Ga3AlN2As2 (space group P3m1, no. 156)
functional: GGA-PBEsol
electronic DOS in a window of about ±0.4 eV centered on the Fermi energy: 0.131 states/eV per atom

Mg3Ru3Ga2B (space group P31m), In substituting for Ga, 1 in 6
functional: r2SCAN meta-GGA
electronic DOS in a window of about ±0.4 eV centered on the Fermi energy: 0.532 states/eV per atom

V2Ru5Ir (space group Amm2, no. 38)
functional: r²SCAN+SOC
electronic DOS in a window of about ±0.4 eV centered on the Fermi energy: 1.089 states/eV per atom

CaInN (space group P4/nmm)
functional: mBEEF
electronic DOS in a window of about ±0.4 eV centered on the Fermi energy: 0.141 states/eV per atom

Ni2ZrGe2 (space group I4/mmm), Zn substituting for Ge, 1 in 10
functional: r2SCAN meta-GGA
electronic DOS in a window of about ±0.4 eV centered on the Fermi energy: 0.671 states/eV per atom

CrB-type yttrium monosilicide, point defect Hf_Y, on 1 of 16 sublattice sites
functional: DFT-LDA
electronic DOS in a window of about ±0.4 eV centered on the Fermi energy: 0.547 states/eV per atom

NbCu2Zn3 (space group P4/mmm, no. 123)
functional: HSE06 hybrid DFT
electronic DOS in a window of about ±0.4 eV centered on the Fermi energy: 0.294 states/eV per atom

ScRu4Sn3 (space group I4/mmm, no. 139)
functional: HISS
remark: doubtful
electronic DOS in a window of about ±0.4 eV centered on the Fermi energy: 0.156 states/eV per atom